First-principles data

1. triclinic Zn₂Cr₃O₈ (#2): r2SCAN+U elastic stiffness C45 1.5 GPa, elastic stiffness C46 15.8 GPa, elastic stiffness C56 -1.1 GPa
2. monoclinic Rb₂NpI₂Br₄ (#12): r2SCAN+rVV10 shifted to the HSE06 gap threshold energy for direct absorption of 1 per micrometer 2.92 eV, calculated onset energy in excess of the band gap Eg 0.14 eV, threshold energy for direct absorption of 10 per micrometer 3.71 eV, absorption coefficient at 589 nm from direct transitions 0.00 per μm, limiting efficiency of a 0.5-micrometre-thick solar cell based on the direct absorption spectrum 4.7 %
3. tetragonal Pd₄CuAu (#123): HSE06 hybrid DFT calculated bandgap energy 0.0 eV
4. monoclinic Pt₂SnSe₆ (#12): r2SCAN+rVV10 elastic stiffness C11 36.4 GPa, elastic stiffness C12 18.1 GPa, elastic stiffness C13 19.6 GPa, elastic stiffness C22 144 GPa, elastic stiffness C23 39.3 GPa, elastic stiffness C33 130 GPa
5. MgPtAu2O4 (P2/m): r2SCAN meta-GGA elastic stiffness C44 28.1 GPa, elastic stiffness C55 29.4 GPa, elastic stiffness C66 53.2 GPa, elastic stiffness C15 0.6 GPa, elastic stiffness C25 -4.0 GPa, elastic stiffness C35 -1.9 GPa
6. C14H10BrMnN2O3S (P-1): r2SCAN+rVV10 shifted to the HSE06 gap RI at 589 nm (45° from the c axis) 1.77, n (λ = 589 nm, E at 34° to b) 2.07, RI at 589 nm (46° from the c axis) 2.18
7. Ba2Ag2Zn (C2/m): r2SCAN meta-GGA bulk modulus K 27 GPa
8. rhombohedral BaScSe₂ (#166): r2SCAN+rVV10 formation enthalpy -2.0 eV atom⁻¹